DFT results

Crystal; Symmetry; Functional; Result
ZnWO3; C2/m; r2SCAN+U; density ρ 8.31 g cm⁻³
N2 Ti1 Y2; Cm; r²SCAN; "density ρ 5.42 g cm⁻³; energy relative to the most stable decomposition products 52 meV atom⁻¹; cohesive energy E_c 6.06 eV atom⁻¹; Fermi-level density of states 0.34 per eV per atom"
CuGa2RhS5; Cmcm; r2SCAN+rVV10; "density ρ 4.42 g cm⁻³; energy relative to the most stable decomposition products 184 meV atom⁻¹; cohesive energy E_c 4.03 eV atom⁻¹; Fermi-level density of states 0.30 per eV per atom"
As1 Li5 O1; Pna21; r2SCAN+rVV10; "density ρ 2.35 g cm⁻³; energy relative to the most stable decomposition products 68 meV atom⁻¹; cohesive energy E_c 3.26 eV atom⁻¹"
Sr3BiO5; P1; r²SCAN; "density ρ 5.96 g cm⁻³; energy relative to the most stable decomposition products 57 meV atom⁻¹; cohesive energy E_c 4.82 eV atom⁻¹"
NbSeO4; P-1; r2SCAN+rVV10; "density ρ 4.37 g cm⁻³; energy relative to the most stable decomposition products 55 meV atom⁻¹; cohesive energy E_c 5.42 eV atom⁻¹"
Dy3 Mn2 Si3; Cmcm; r²SCAN; "density ρ 7.22 g cm⁻³; energy relative to the most stable decomposition products -1 meV atom⁻¹; Fermi-level density of states 0.60 per eV per atom"
Cu1 F4 V1; P1; r2SCAN+U; "density ρ 4.20 g cm⁻³; energy relative to the most stable decomposition products 53 meV atom⁻¹; Fermi-level density of states 0.16 per eV per atom"